At the RPBE on rescaled r2SCAN geometries level, a free-standing 0.68 nm thick (11-20) film of Ru in P63/mmc (5 atomic layers, with 5 F atoms/nm² adsorbed in an ordered layer on the top face, 300 K, current along [1-100]) (remark: not checked against measurements; functionals differ widely on its moments) shows a ballistic conductance per unit width G/W of 5.89 G₀/nm, a Sharvin conductance per unit cross section G<sub>Sh</sub>/A of 0.667 ×10¹⁵ S/m², a (G<sub>bal</sub>/A)/(G<sub>bal</sub>/A)_bulk of 0.482, a fraction of bulk conductivity at the same constant scattering time of 0.159, a majority-spin fraction of the ballistic conductance of 51 % and a ballistic conductance ratio G/G<sub>clean</sub> (same crystallographic direction) of 0.747.
According to ωB97X-D3(BJ), an intermediate in the gas-phase formation of InBrCl<sub>2</sub> and BBr<sub>2</sub>Cl from InCl<sub>3</sub> and BBr<sub>3</sub> via ligand exchange (singlet spin state, old bonds retained alongside the new) has a B–Cl separation for the bond created by the reaction of 1.93 Å and a MBO(B–Cl) for the bond formed during the reaction of 0.89.
At the r2SCAN on r2SCAN+rVV10 geometries level, the reaction Nb-O + H2S → Nb-SH + H-O of one molecule with one Nb-O bond in glassy Nb<sub>2</sub>O<sub>5</sub> (typical-bond average, N = 3) (remark: the same calculation in r2SCAN+rVV10 missed its lab check on reaction energies; a learned potential made the glass; the search is unsure in glasses with a metal; many such bonds gave no path; at some sites the attacked bond doesn't fully break) shows a net reaction energy E<sub>rxn</sub> (reference: molecule in vacuum and empty glass matrix, negative values favorable) of 0.96 eV.
According to HSE06, the Ir<sub>Zn</sub> defect in wurtzite ZnO (total magnetization (μB): 2 for q = +1, 3 for q = 0) has a trap level E<sub>t</sub> − E<sub>v</sub> (1+/0) of 2.33 eV and a trap depth E<sub>c</sub> − E<sub>t</sub> (1+/0) of 0.22 eV.
At the r²SCAN level, an O atom (bonded to 2 Ga and 2 Zn; 2.94 Å from the defect) at interstitial H (charge -1; as H on metal; nearest metals Zn at 1.7 Å, Ga at 1.7 Å, Ga at 2.8 Å, Ga at 3.0 Å and Ga at 3.4 Å) in amorphous Ga-Zn oxide (Ga:Zn = 2:1) (remark: such values missed their lab check; a learned potential made the glass; usually not the lowest form at this charge) shows a ¹⁷O quadrupolar coupling constant C_Q of 2.44 MHz and an asymmetry parameter of the nuclear quadrupole interaction of 0.39.
According to BEEF-vdW on rescaled rev-vdW-DF2 geometries, one substitutional Pd at a first-layer Si site on Ru/Si-terminated RuSi(110) with the CsCl structure (remark: the same calculation in rev-vdW-DF2 missed its lab check on pure metals) has a formation energy of substitutional Pd on the Si site (referenced to the elemental solids) of 1.23 eV and a segregation energy relative to the equivalent site 4.2 Å below the surface (negative if this site is favored) of -1.06 eV.
According to r2SCAN with semicore states, an O atom (bonded to 2 In, 1 Ga and 1 Zn at 1.93 to 2.36 Å) in a-InGaZnO (In:Ga:Zn = 1:4:1) (non-defective cell, melt-quench realization 3) (remark: such values missed their lab check; a learned potential made the glass) has a ¹⁷O quadrupolar coupling constant C_Q of 4.05 MHz.
According to transition-state theory on ωB97M-V//r2SCAN+rVV10, the reaction O-H* + WF6 → O-WF5* + HF (first ligand exchange) on α-quartz SiO<sub>2</sub>(10-10) terminated by vicinal silanols at 7.6 per nm² (1.31 nm² supercell) (remark: r2SCAN+rVV10 missed its lab check on barriers) has a log10(rate/s⁻¹) per free site from the gas at 1 Torr, 100 °C of -3.2, a log10(rate/s⁻¹) per free site from the gas at 1 Torr, 200 °C of -2.4, a log10(rate/s⁻¹) per free site from the gas at 1 Torr, 300 °C of -1.9, a log10(rate/s⁻¹) per free site from the gas at 1 Torr, 400 °C of -1.6, a base-10 logarithm of the rate constant (s⁻¹) at 100 °C, with the adsorbed state as the initial state of 3.6 and a base-10 logarithm of the rate constant (s⁻¹) at 200 °C, with the adsorbed state as the initial state of 5.1.
According to r2SCAN+rVV10, SiMe3Cl adsorbed on bare β-Si3N4(10-10) (coverage 0.76 × 10¹⁴ cm⁻², molecular state) (remark: at best metastable, as a reacted form is lower in r2SCAN+rVV10) has a q<sub>ads</sub> (Bader, net) of 0.04 e and a vacuum energy level shift on adsorption of -1.41 eV.
According to HSE06 (partly with r2SCAN force constants) + T-matrix and Boltzmann transport, the N<sub>i</sub> defect in zinc-blende GeSi (ordered model, q = +1, n<sub>def</sub> = 1×10²⁰ cm⁻³, without phonon-carrier scattering) (remark: the same calculation in r2SCAN missed its lab check on dopants that give free carriers; rough, as its electronic state depends on the k-points; the real, disordered material conducts heat much less well) has a mean phonon relaxation rate due to defect scattering at 0.5 THz of 0.054 ns⁻¹, a mean phonon relaxation rate due to defect scattering at 1 THz of 1.4 ns⁻¹, a mean phonon relaxation rate due to defect scattering at 1.5 THz of 37 ns⁻¹, a mean phonon relaxation rate due to defect scattering at 2 THz of 59 ns⁻¹, a mean phonon relaxation rate due to defect scattering at 3 THz of 66 ns⁻¹ and a mean phonon relaxation rate due to defect scattering at 4 THz of 61 ns⁻¹.
According to HSE06, a nearest-neighbor N<sub>O</sub>–Sr<sub>Zr</sub> pair in monoclinic ZrO<sub>2</sub> in P2<sub>1</sub>/c (lowest-energy structure taken separately for each charge) (remark: the supercell may bias an open shell's anisotropy; not checked against measurements) has a P<sub>min</sub> (q = +2, E<sub>F</sub> at VBM), lowest principal value of the elastic dipole tensor P<sub>ij</sub> (P > 0 for expansion) of 14.7 eV, a median eigenvalue of P<sub>ij</sub> for q = +2 and E<sub>F</sub> = E<sub>v</sub> (positive = lattice expansion) of 17.8 eV and a largest elastic dipole eigenvalue at charge +2, Fermi energy at the valence-band maximum (positive if the lattice expands) of 27.2 eV.
At the PBE0-D3(BJ)/SMD//B3LYP-D4 level, Si–O bond scission of Si(OH)<sub>2</sub>–O by H<sub>3</sub>PO<sub>4</sub> together with the H<sub>3</sub>O⁺ cation in water, cyclic Si(OH)<sub>2</sub>O(SiH<sub>2</sub>O) (cluster model for strained SiO<sub>2</sub>) (3 more waters included explicitly, 1 mol dm⁻³ etchant with its components already associated, proceeds associatively) (remark: this method missed its lab check) shows a ΔG(separated reactants → reactant complex) at 25 °C of 19.9 kJ/mol, a Gibbs free energy of the first transition state (Si-O bond formation) relative to the separated reactants at 25 °C of 30.5 kJ/mol, a relative Gibbs energy of the intermediate adduct (25 °C, separated reactants taken as zero) of 6.1 kJ/mol, a free energy of the second transition state (Si–O bond breaking and hydrogen transfer) with respect to the isolated reactants at 25 °C of 4.0 kJ/mol and a free energy of the product complex with respect to the isolated reactants at 25 °C of -74.3 kJ/mol.
According to PBEsol on r2SCAN+rVV10 geometries, the short-circuited Ru/wz-Al<sub>0.67</sub>Sc<sub>0.33</sub>N/Ru heterostructure with all layers (0001)-oriented (8 cation planes thick, ordered alloy with zigzag chains of the rarer cation, hcp Ru strained to fit the film, abrupt single-domain model, with 1/3 N added for each outermost cation at its top interface, polarized away from the top interface) (remark: not checked against measurements) has a change in electron barrier height at the top interface relative to the stoichiometric interface of 0.49 eV.
According to ωB97M-V/SMD//B3LYP-D4, Ge-H cleavage, Ge(GeH<sub>3</sub>)<sub>3</sub>-H cluster for Ge, OH⁻ with N(CH<sub>3</sub>)<sub>4</sub>⁺, aqueous (microsolvated by 3 additional H2O, c(preassociated etchant) = 1 mol/L, direct path without an adduct) (remark: this method missed its lab check; ωB97M-V's barriers for Ge and SiGe are far above those from measured etch rates) has a gas-phase electronic contribution to the activation free energy at 25 °C of 29.9 kJ/mol, a continuum solvation term of the activation Gibbs energy ΔG‡ at 25 °C of 32.0 kJ/mol, a zero-point energy contribution to the Gibbs free energy of activation at 25 °C of -5.8 kJ/mol, a thermal enthalpy contribution to the Gibbs free energy of activation at 25 °C of 0.3 kJ/mol and an entropy correction (-TΔS) to the Gibbs activation energy at 25 °C of 57.5 kJ/mol.
At the PBEsol ΔSCF on r2SCAN geometries level, a nearest-neighbor Te<sub>As</sub>–Zn<sub>Ga</sub> pair in zinc-blende GaAs in F-43m (charge 0, atom: Te with 3 Ga at 2.65 Å and 1 Zn at 2.68 Å, part of the defect) (remark: such values missed their lab check, which had only other elements; one k-point can split like atoms by about 0.3 eV) shows a Te 3d core-level binding energy shift relative to substitutional Te on the As site in charge state +1 of -0.40 eV.
At the r2SCAN+rVV10//rev-vdW-DF2 level, CH<sub>3</sub>CCH* → CH<sub>3</sub>CC* + H* on D0₂₃-ZrAl<sub>3</sub>(110), Al-terminated (remark: the same calculation in rev-vdW-DF2 missed its lab check) shows an intrinsic activation energy of the surface step, from the adsorbed reactant of 1.94 eV and a transition-state level on the energy profile, with the gas-phase reactant as zero of -0.65 eV.